DFT results

| Formula | Symmetry | Case | Functional | Result |
|---|---|---|---|---|
| Hg2Zn2(SO4)3 | C2/c | - | r2SCAN+rVV10 | D_calc 5.37 g/cm3; energy relative to the most stable decomposition products 49 meV atom⁻¹; E_coh per atom 3.91 eV per atom |
| PaRh2B2C | I4/mmm | - | r2SCAN | total magnetic moment per atom 0.11 μB/atom |
| Cu2ZnSiSe4 | Pmm2 | - | r2SCAN+rVV10 | E_f -0.42 eV per atom |
| K2HgIn6 | P-3m1 | - | r2SCAN | E_f -0.19 eV per atom |
| LiBiSnI6 | P312 | - | r2SCAN+rVV10 | E_f -0.65 eV per atom |
| K2MnSbCl | P4/nmm | - | HSE06 | calculated bandgap 1.62 eV |
| Ni3Zn3Si4 | Im-3m | - | a learned potential, quasi-harmonic to first order, on a structure that the potential relaxed and DFT didn't | linear thermal expansion coefficient αc at 300 K calculated with a machine learning interatomic potential 12.3 ppm/K |
| dihafnium sulfide (Hf2S) | P63/mmc | - | r2SCAN+rVV10, for the best-conducting or the mean polarisation | lowest plasmon energy for the electric field along the most conductive direction or averaged over directions 19.81 eV |
| Ba2IrNbO6 | Fm-3m | gap: HSE06, wavelength: 589, thickness: 500 | r2SCAN+rVV10 with independent particles and HSE06's gap, at 589 nm | n at 589 nm (for ħω < direct Eg) 2.56; refractive-index anisotropy Δn at 589 nm (when below the direct energy gap) 0.000 |
| HgPb2 | I4/mmm | - | r2SCAN | total magnetic moment per atom 0.00 μB/atom |
| Rb2SiO3 | Cmcm | - | r2SCAN | electronic part of the relative permittivity (εel) 2.48; lowest zone-center optical phonon frequency 70 cm^-1; highest Γ-point phonon frequency including LO–TO splitting 1081 cm^-1; average frequency of the IR-active modes 149 cm^-1 |
| RbSbP2S6 | P21 | - | r2SCAN+rVV10 | calculated bandgap 2.51 eV |
| LiH2SeI | Pmma | - | r2SCAN+rVV10 | total (electronic + ionic) dielectric constant 8.6 |
| AgScSe2 | R-3m | temperature: 600, bands: hse06, carriers: electrons, doping: 19 | phonons at Γ and the response to a field (r2SCAN+rVV10) | AMSET input static dielectric constant ε0 24.9; ħω_po 25 meV |
| Li3Pd2Pt | P-62m | - | phonons alone in r2SCAN, at 300 K | electron mean free path λ at 300 K (r2SCAN) 26.9 nm |
| CaPb2AuO6 | Cmmm | wavelength: 633, thickness: 200 | PBEsol, from the optical spectrum | intraband plasma frequency 2.22 eV |